Q: What does hybrid DFT (HSE06) give for Au on Al's site in wurtzite AlN (P63mc) (charge +1, spin 3/2, about C3v symmetry, nucleus: Al with 4 N at 1.87 to 1.91 Å, 3.15 Å from the atom with the most spin, mean of 3 alike) (remark: the isotropic part lacks core polarization)?
A: The isotropic ²⁷Al hyperfine coupling a is -3.26 MHz and the axial ²⁷Al hyperfine coupling b (A∥ = a + 2b) is 0.47 MHz.

Q: What does DD-PBE0 on HSE06 geometries give for Hf on Al's site in theta-Al2O3 (C2/m) (charge 0, spin 1/2, on the Al site with 6 O at a mean 1.93 Å, about Cs symmetry, nucleus: Al with 6 O at 1.81 to 1.99 Å, 3.05 Å from the atom with the most spin, mean of 2 alike) (remark: the isotropic part lacks core polarization)?
A: The isotropic ²⁷Al hyperfine coupling a is 61.1 MHz and the axial ²⁷Al hyperfine coupling b (A∥ = a + 2b) is 1.74 MHz.